r²SCAN run on GaNi₃Zn₃ (space group No. 166) (remark: doubtful) finished: electronic density of states near the Fermi level (within about 0.2 eV) = 0.330 states/eV per atom
DFT-LDA run on vanadium ditelluride (space group No. 160) (remark: without LO-TO splitting) finished: maximum zone-center phonon frequency (no LO-TO splitting) = 287 cm-1
r²SCAN run on rock-salt ZnO (space group Fm-3m), +3.6% shear strain between [110] and [001] finished: E_strain = 3.612 meV atom⁻¹, shearing stress = 3.313 GPa
HSE run on ordered K₀.₅Rb₀.₅AgO₂ (space group No. 38) finished: calculated direct gap Eg,dir = 2.960 eV
r²SCAN run on Ba₆HfO₈ (space group No. 225) finished: static k value = 23.3
GGA-PBEsol run on ordered Ba₀.₅Sr₀.₅Mg₂As₂ (space group No. 12) finished: formation enthalpy = -0.95 eV/atom
HSE run on AgLaSi (space group No. 109), -1.2% biaxial strain in the (001) plane (remark: without LO-TO splitting) finished: maximum zone-center phonon frequency (no LO-TO splitting) = 297 cm-1
r²SCAN run on Mg₂Os₂P (space group No. 127) finished: cell volume per atom = 16.1 Å³ per atom
optB88-vdW run on Zr3Ti3Te4 (space group Amm2) (remark: doubtful: it includes the strain energy of another functional's geometry) finished: formation enthalpy = -0.58 eV/atom
WC run on mercury telluride (space group No. 216), +2.4% biaxial strain in the (001) plane finished: lowest ω_opt(Γ) (< 0 if imaginary) = 115.7 cm-1
HSE run on NbRu4Zn2Ge (space group P4/mmm) finished: formation enthalpy = -0.38 eV/atom
evGW0@PBEsol run on AlN₃Sc₂ (space group No. 164) finished: calculated direct gap Eg,dir = 3.201 eV
TM run on Al₂LaScSi₂ (space group No. 164) finished: calculated band gap Eg = 0.00 eV
DFT-LDA run on MgHg2Cd2S5 (space group Imm2) finished: cell volume per atom = 23.9 Å³ per atom
r²SCAN run on NPSc₂ (space group No. 123), at 4.5 GPa finished: relative volume change = -3.184 %
N12 run on ordered ScZn₀.₇₅Cd₀.₂₅Sn (space group No. 44) finished: formation enthalpy = -0.47 eV/atom
N12 run on AlAuCd₂Se₄ (space group No. 121) finished: harmonic mean of the directional hole effective masses = 0.156 m0, isotropic shear modulus μ (Hill approximation) = 16.78 GPa, VRH Young's modulus = 45.75 GPa, elastic constant C11 = 71.43 GPa, elastic constant C12 = 48.28 GPa
DFT-LDA run on AlS₃Si (space group No. 162) finished: lowest ω_opt(Γ) (< 0 if imaginary) = 141.4 cm-1
optPBE-vdW run on Cd3HgZn2Te6 (space group Cm) finished: cell volume per atom = 34.4 Å³ per atom
vdW-DF2 run on LaIn2Al (space group P4/mmm) finished: formation enthalpy = -0.34 eV/atom
r²SCAN run on Ni₄Pt (space group No. 87), -4.5% uniaxial strain along [110], other dimensions held finished: mean nearest-neighbour (NN) spacing = 2.416 angstrom, shortest center-to-vertex distance in the Pt coordination polyhedron = 2.462 angstrom, longest Pt–neighbour distance in the first coordination sphere = 2.539 angstrom
PET-OMAD-S (machine-learned potential) run on ordered LaTa₀.₅Nb₀.₅Se₄ (space group No. 5) finished: bulk modulus B0 = 48 GPa
mBEEF run on AlGaScZn (space group No. 47) finished: cell volume per atom = 17.0 Å³ per atom
DFT-LDA run on ordered Co₂NiAl₀.₅In₂.₅ (space group No. 139) finished: formation enthalpy = -0.11 eV/atom
r²SCAN run on Cl₄Cu₂Zn (space group No. 121) (remark: without LO-TO splitting) finished: maximum zone-center phonon frequency (no LO-TO splitting) = 284 cm-1
r²SCAN run on ordered Mg₀.₇₅Hg₀.₂₅O (space group No. 44) finished: density ρ = 5.589 g/cm3, mean nearest-neighbour (NN) spacing = 2.039 angstrom, cell parameter a = 3.550 angstrom, lattice constant b = 8.923 angstrom, c-axis length = 6.332 angstrom, average Hg-site bond length (5 nearest neighbors) = 2.282 angstrom
GGA-PBEsol run on Y3InAg2 (space group P-3m1) finished: cell volume per atom = 23.8 Å³ per atom
GGA-PBEsol run on F₂Mg₂Te (space group No. 139) finished: cell volume per atom = 15.3 Å³ per atom
DFT-LDA run on Lu₂MgO₆Sn (space group No. 148), on the lattice of MgLa2SnO6 finished: static k value = 15.5
RPA@r2SCAN run on HLaS (space group No. 187) finished: formation enthalpy = -1.78 eV/atom
HSE run on Al₃Mg₂O₈Sc (space group No. 8) finished: cell volume per atom = 9.1 Å³ per atom
PET-OMat-S (machine-learned potential) run on ordered Ta₀.₅Nb₀.₅Ni (space group No. 123) finished: lowest ω_opt(Γ) (< 0 if imaginary) = 63.92 cm-1